Simulation summary

the splitting of a free LuOCl molecule into neutral LuCl and O fragments was studied in PBE0-D3(BJ)//ωB97X-D3(BJ) (remark: not checked against measurements), where its dissociation energy at 0 K equals 5.54 eV.